Simulation summary

We ran WC on silver aluminium sulfide (AgAlS$_2$) [P3m1] (+0.5% strain applied along the [11-20] axis) and found that its strain energy is 0.151 meV atom⁻¹ and its applied uniaxial stress (σ > 0 for tension) is 0.514 GPa.